Computed values

r2SCAN meta-GGA gives Ti segregated at the Σ3 (112)[1-10] symmetric tilt grain boundary in fcc Cu (solute swapped for a Cu atom 2.5 Å from the plane of the boundary, one per 0.63 nm² of boundary area) (remark: this method missed its lab check) a solute segregation energy, referenced to a substitutional site in bulk Cu (negative values favour segregation) of 0.03 eV.